DFT-PBE predicts that ordered Cd0.5Zn0.5Te in P3m1, trigonal (-1% (0001) biaxial strain) has a CBM effective mass of 0.07 m₀.
DFT-PBEsol predicts that Sn3ZrS8 in R-3m, rhombohedral (+1.5% (0001) biaxial strain, out-of-plane dimension fixed) has a CBM effective mass of 0.16 m₀.